Calculated properties

Q: What does HSE give for interstitial Cr in HfZrO4 in P-1 (an ordered alloy) (remark: a lower state may be missing; this method missed its lab check on levels)?
A: The zero phonon line (electron capture at charge +3) is 3.30 eV, the relaxation energy (electron capture at charge +3) is 1.55 eV, the mean phonon energy (electron capture at charge +3) is 57 meV, the lower bound on the Huang Rhys factor (electron capture at charge +3) is 27.5, the classical barrier to nonradiative capture (electron capture at charge +3) is 0.49 eV and the emission peak if radiative (electron capture at charge +3) is 1.74 eV.

Task: estimate the r2SCAN with HSE06 band edges result for Clᵢ in ordered In₀.₅Al₀.₅P in P4̄m2 (remark: a lower state may be missing; a charge may not be stable).
Answer: zero phonon line (hole capture at charge -1) 1.44 eV and relaxation energy (hole capture at charge -1) 1.05 eV

Q: What does DD-RSH-CAM give for La on Ge's site in rutile GeO2 in P42/mnm (remark: a charge may not be stable; this method missed its lab check on levels)?
A: The zero phonon line (electron capture at charge 0) is 3.49 eV, the relaxation energy (electron capture at charge 0) is 1.62 eV, the mean phonon energy (electron capture at charge 0) is 74 meV, the lower bound on the Huang Rhys factor (electron capture at charge 0) is 22.0, the classical barrier to nonradiative capture (electron capture at charge 0) is 0.54 eV and the emission peak if radiative (electron capture at charge 0) is 1.87 eV.

Task: estimate the r2SCAN with HSE06 band edges result for Cuᵢ in ferroelectric LiTaO₃ (remark: a lower state may be missing; the guest may have taken a host atom's site).
Answer: zero phonon line (hole capture at charge +1) 2.85 eV, relaxation energy (hole capture at charge +1) 1.12 eV, mean phonon energy (hole capture at charge +1) 49 meV, lower bound on the Huang Rhys factor (hole capture at charge +1) 23.1, classical barrier to nonradiative capture (hole capture at charge +1) 0.66 eV and emission width at 300 K (hole capture at charge +1) 0.64 eV

Task: estimate the HSE result for Cr_Al in ordered AlSb₀.₁₂₅As₀.₈₇₅ in F4̄3m (an ordered alloy, on the 16e site with 3 As + 1 Sb neighbours at a mean 2.49 Å) (remark: this method missed its lab check on levels).
Answer: zero phonon line (hole capture at charge -1) 0.93 eV

Task: estimate the r2SCAN with HSE06 band edges result for Bi_B in c-BAs.
Answer: zero phonon line (hole capture at charge 0) 1.13 eV

Task: estimate the HSE result for Ag_Si in zircon-type ZrSiO₄.
Answer: zero phonon line (electron capture at charge -1) 3.66 eV, relaxation energy (electron capture at charge -1) 0.89 eV, mean phonon energy (electron capture at charge -1) 85 meV, lower bound on the Huang Rhys factor (electron capture at charge -1) 10.5, classical barrier to nonradiative capture (electron capture at charge -1) 2.16 eV and emission peak if radiative (electron capture at charge -1) 2.77 eV

Q: What does DD-RSH-CAM give for Arᵢ in rhombohedral AlF₃ (remark: a lower state may be missing; the carriers may be the host's own; a charge may not be stable; this method missed its lab check on levels)?
A: The zero phonon line (electron capture at charge +1) is 11.77 eV, the relaxation energy (electron capture at charge +1) is 2.82 eV, the mean phonon energy (electron capture at charge +1) is 69 meV, the lower bound on the Huang Rhys factor (electron capture at charge +1) is 41.0, the classical barrier to nonradiative capture (electron capture at charge +1) is 7.10 eV and the emission peak if radiative (electron capture at charge +1) is 8.95 eV.

Q: What does r2SCAN with HSE06 band edges give for Ta on C's site in Si2CN4 in Aea2 (remark: a charge may not be stable; this method missed its lab check on levels)?
A: The zero phonon line (hole capture at charge 0) is 3.16 eV, the relaxation energy (hole capture at charge 0) is 1.73 eV, the mean phonon energy (hole capture at charge 0) is 80 meV, the lower bound on the Huang Rhys factor (hole capture at charge 0) is 21.7, the classical barrier to nonradiative capture (hole capture at charge 0) is 0.30 eV and the emission width at 300 K (hole capture at charge 0) is 0.91 eV.

Q: What does r2SCAN with HSE06 band edges give for Pt_Nb in B-Nb₂O₅ in C2/c?
A: The zero phonon line (electron capture at charge 0) is 2.45 eV, the relaxation energy (electron capture at charge 0) is 0.89 eV, the mean phonon energy (electron capture at charge 0) is 63 meV, the lower bound on the Huang Rhys factor (electron capture at charge 0) is 14.2, the classical barrier to nonradiative capture (electron capture at charge 0) is 0.69 eV and the emission width at 300 K (electron capture at charge 0) is 0.61 eV.

Q: What does HSE give for Ir_Zn in ordered ZnSe₀.₂₅S₀.₇₅ in P4̄3m (an ordered alloy)?
A: The zero phonon line (electron capture at charge +1) is 2.12 eV, the relaxation energy (electron capture at charge +1) is 0.38 eV, the mean phonon energy (electron capture at charge +1) is 32 meV, the lower bound on the Huang Rhys factor (electron capture at charge +1) is 11.9, the classical barrier to nonradiative capture (electron capture at charge +1) is 2.03 eV and the emission peak if radiative (electron capture at charge +1) is 1.74 eV.

Task: estimate the DD-RSH-CAM result for vanadium (V, which isn't a vacancy) on Y's site in YAG (Y3Al5O12) in Ia-3d (remark: this method missed its lab check on levels).
Answer: zero phonon line (hole capture at charge -1) 5.35 eV, relaxation energy (hole capture at charge -1) 1.35 eV, mean phonon energy (hole capture at charge -1) 70 meV, lower bound on the Huang Rhys factor (hole capture at charge -1) 19.4, classical barrier to nonradiative capture (hole capture at charge -1) 2.96 eV and emission peak if radiative (hole capture at charge -1) 4.00 eV

Task: estimate the HSE result for interstitial Fe in InAl3P4 in P-43m (an ordered alloy) (remark: a lower state may be missing; this method missed its lab check on levels).
Answer: zero phonon line (electron capture at charge +2) 1.57 eV, relaxation energy (electron capture at charge +2) 0.14 eV, mean phonon energy (electron capture at charge +2) 41 meV, lower bound on the Huang Rhys factor (electron capture at charge +2) 3.5, classical barrier to nonradiative capture (electron capture at charge +2) 3.61 eV and emission peak if radiative (electron capture at charge +2) 1.43 eV

Q: What does DD-RSH-CAM give for Bi on Al's site in Al4Sb3As in P-43m (an ordered alloy)?
A: The zero phonon line (electron capture at charge +1) is 0.84 eV, the relaxation energy (electron capture at charge +1) is 0.11 eV, the mean phonon energy (electron capture at charge +1) is 28 meV, the lower bound on the Huang Rhys factor (electron capture at charge +1) is 3.8, the classical barrier to nonradiative capture (electron capture at charge +1) is 1.28 eV and the emission peak if radiative (electron capture at charge +1) is 0.74 eV.

Task: estimate the r2SCAN with HSE06 band edges result for Arᵢ in ordered Ga₀.₇₅Al₀.₂₅P in P4̄3m (an ordered alloy) (remark: the carriers may be the host's own; a lower state may be missing).
Answer: zero phonon line (electron capture at charge +2) 1.39 eV, relaxation energy (electron capture at charge +2) 0.75 eV, mean phonon energy (electron capture at charge +2) 17 meV, lower bound on the Huang Rhys factor (electron capture at charge +2) 43.8, classical barrier to nonradiative capture (electron capture at charge +2) 0.14 eV and emission width at 300 K (electron capture at charge +2) 0.47 eV

Q: What does HSE give for Re_Zn in O4 Sn1 Zn2 in P4₁22 (on the 4a site with 6 O neighbours at a mean 2.13 Å)?
A: The zero phonon line (electron capture at charge +3) is 2.20 eV, the relaxation energy (electron capture at charge +3) is 1.09 eV, the mean phonon energy (electron capture at charge +3) is 76 meV, the lower bound on the Huang Rhys factor (electron capture at charge +3) is 14.4, the classical barrier to nonradiative capture (electron capture at charge +3) is 0.29 eV and the emission peak if radiative (electron capture at charge +3) is 1.12 eV.

Q: What does HSE give for Sr_Sc in ordered Sc₀.₁₂₅Al₀.₈₇₅N in Cm (an ordered alloy) (remark: not checked against measurements)?
A: The zero phonon line (electron capture at charge 0) is 3.71 eV, the relaxation energy (electron capture at charge 0) is 0.83 eV, the mean phonon energy (electron capture at charge 0) is 71 meV, the lower bound on the Huang Rhys factor (electron capture at charge 0) is 11.8, the classical barrier to nonradiative capture (electron capture at charge 0) is 2.47 eV and the emission peak if radiative (electron capture at charge 0) is 2.87 eV.

Q: What does DD-RSH-CAM give for Ag_Li in ferroelectric LiNbO₃ in R3c (remark: a less sure level; a charge may not be stable)?
A: The zero phonon line (electron capture at charge +1) is 3.90 eV, the relaxation energy (electron capture at charge +1) is 1.43 eV, the mean phonon energy (electron capture at charge +1) is 60 meV, the lower bound on the Huang Rhys factor (electron capture at charge +1) is 23.9, the classical barrier to nonradiative capture (electron capture at charge +1) is 1.06 eV and the emission peak if radiative (electron capture at charge +1) is 2.47 eV.

Task: estimate the r2SCAN+rVV10 with HSE06 band edges result for Sc_Mo in 2H-MoTe₂ (remark: this method missed its lab check on levels).
Answer: zero phonon line (electron capture at charge 0) 0.69 eV, relaxation energy (electron capture at charge 0) 0.03 eV and emission width at 300 K (electron capture at charge 0) 0.09 eV

Q: What does HSE give for Ce_B in B1 N1 in F4̄3m (remark: not converged with the cell's size; not checked against measurements)?
A: The zero phonon line (hole capture at charge 0) is 3.62 eV, the relaxation energy (hole capture at charge 0) is 0.44 eV, the mean phonon energy (hole capture at charge 0) is 137 meV, the lower bound on the Huang Rhys factor (hole capture at charge 0) is 3.2, the classical barrier to nonradiative capture (hole capture at charge 0) is 5.70 eV and the emission peak if radiative (hole capture at charge 0) is 3.18 eV.

Task: estimate the HSE result for As_Cd in zinc-blende CdTe in F4̄3m (remark: a lower state may be missing).
Answer: zero phonon line (hole capture at charge 0) 1.25 eV, relaxation energy (hole capture at charge 0) 0.79 eV, mean phonon energy (hole capture at charge 0) 11 meV, lower bound on the Huang Rhys factor (hole capture at charge 0) 70.6 and classical barrier to nonradiative capture (hole capture at charge 0) 0.07 eV

Q: What does DD-RSH-CAM give for Re_Al in ordered In₀.₇₅Al₀.₂₅As in P4̄3m (an ordered alloy)?
A: The zero phonon line (electron capture at charge +1) is 0.60 eV, the relaxation energy (electron capture at charge +1) is 0.08 eV, the emission peak if radiative (electron capture at charge +1) is 0.51 eV and the emission width at 300 K (electron capture at charge +1) is 0.16 eV.

Q: What does r2SCAN+rVV10 with HSE06 band edges give for Re_Cd in hexagonal CdS?
A: The zero phonon line (electron capture at charge +2) is 1.25 eV, the relaxation energy (electron capture at charge +2) is 0.24 eV, the mean phonon energy (electron capture at charge +2) is 28 meV, the lower bound on the Huang Rhys factor (electron capture at charge +2) is 8.6, the classical barrier to nonradiative capture (electron capture at charge +2) is 1.06 eV and the emission width at 300 K (electron capture at charge +2) is 0.27 eV.

Task: estimate the r2SCAN with HSE06 band edges result for Cᵢ in Al7 B1 N8 in Cm (an ordered alloy) (remark: a lower state may be missing).
Answer: zero phonon line (electron capture at charge +2) 2.64 eV, relaxation energy (electron capture at charge +2) 0.95 eV, mean phonon energy (electron capture at charge +2) 132 meV, lower bound on the Huang Rhys factor (electron capture at charge +2) 7.2, classical barrier to nonradiative capture (electron capture at charge +2) 0.75 eV and emission width at 300 K (electron capture at charge +2) 0.84 eV

Q: What does HSE give for Pt on Al's site in GaAl3P4 in P-43m (an ordered alloy)?
A: The zero phonon line (hole capture at charge -1) is 1.22 eV, the relaxation energy (hole capture at charge -1) is 0.22 eV, the mean phonon energy (hole capture at charge -1) is 31 meV, the lower bound on the Huang Rhys factor (hole capture at charge -1) is 7.0, the classical barrier to nonradiative capture (hole capture at charge -1) is 1.13 eV and the emission peak if radiative (hole capture at charge -1) is 1.00 eV.

Task: estimate the DD-RSH-CAM result for Niᵢ in 3R-InSe (remark: a lower state may be missing; this method missed its lab check on levels).
Answer: zero phonon line (hole capture at charge +1) 1.16 eV and relaxation energy (hole capture at charge +1) 1.72 eV

Q: What does HSE give for P on Se's site in MgZnSe2 in P-4m2 (an ordered alloy) (remark: not checked against measurements)?
A: The zero phonon line (electron capture at charge 0) is 1.93 eV, the relaxation energy (electron capture at charge 0) is 0.52 eV, the mean phonon energy (electron capture at charge 0) is 33 meV, the lower bound on the Huang Rhys factor (electron capture at charge 0) is 15.7, the classical barrier to nonradiative capture (electron capture at charge 0) is 0.95 eV and the emission peak if radiative (electron capture at charge 0) is 1.41 eV.

Task: estimate the HSE result for Li on Al's site in MgAl2O4 spinel in Fd-3m.
Answer: zero phonon line (electron capture at charge -1) 5.38 eV, relaxation energy (electron capture at charge -1) 1.31 eV, mean phonon energy (electron capture at charge -1) 75 meV, lower bound on the Huang Rhys factor (electron capture at charge -1) 17.6, classical barrier to nonradiative capture (electron capture at charge -1) 3.15 eV and emission peak if radiative (electron capture at charge -1) 4.06 eV

Task: estimate the HSE result for Sb on Te's site in Mg3CdTe4 in P-43m (an ordered alloy) (remark: not checked against measurements).
Answer: zero phonon line (electron capture at charge 0) 1.83 eV, relaxation energy (electron capture at charge 0) 0.43 eV, mean phonon energy (electron capture at charge 0) 25 meV, lower bound on the Huang Rhys factor (electron capture at charge 0) 17.4, classical barrier to nonradiative capture (electron capture at charge 0) 1.15 eV and emission peak if radiative (electron capture at charge 0) 1.41 eV

Task: estimate the r2SCAN with HSE06 band edges result for Sb on Se's site in MgZn3Se4 in P-43m (an ordered alloy) (remark: this method missed its lab check on levels).
Answer: zero phonon line (hole capture at charge -1) 1.34 eV, relaxation energy (hole capture at charge -1) 0.37 eV, mean phonon energy (hole capture at charge -1) 26 meV, lower bound on the Huang Rhys factor (hole capture at charge -1) 14.4, classical barrier to nonradiative capture (hole capture at charge -1) 0.63 eV and emission width at 300 K (hole capture at charge -1) 0.34 eV

Task: estimate the r2SCAN+rVV10 with HSE06 band edges result for F on Se's site in Ge4SeS3 in P-1 (an ordered alloy) (remark: this method missed its lab check on levels).
Answer: zero phonon line (electron capture at charge 0) 0.98 eV, relaxation energy (electron capture at charge 0) 0.68 eV and classical barrier to nonradiative capture (electron capture at charge 0) 0.03 eV

Task: estimate the r2SCAN with HSE06 band edges result for Ptᵢ in ordered PbZr₀.₅Ti₀.₅O₃ in R3m (remark: a lower state may be missing; a charge may not be stable).
Answer: zero phonon line (electron capture at charge +3) 2.74 eV, relaxation energy (electron capture at charge +3) 0.56 eV, mean phonon energy (electron capture at charge +3) 44 meV, classical barrier to nonradiative capture (electron capture at charge +3) 2.09 eV and emission width at 300 K (electron capture at charge +3) 0.45 eV